Calculated properties

CsClF2 in Pnnm, neutral F vacancy, 32-atom cell, from the pure elements; PBEsol+D3(BJ) (remark: doubtful: it includes the strain energy of another functional's geometry); energy of formation: 2.57 eV
ScIn2AlN4 in R-3m, neutral Al-on-In antisite, 32-atom cell, from the pure elements; SevenNet-l3i5 (machine-learned potential); energy of formation: -2.30 eV
monoclinic ThZrTiO$_6$ in #8; HSE06 hybrid DFT; calculated minimum direct band gap: 5.123 eV
tetragonal MoCr$_4$ in #87, (101) surface, 10.6 Å thin film; HSE06 hybrid DFT; electronic DOS in a window of about ±0.2 eV centered on the Fermi energy: 0.601 states/eV per atom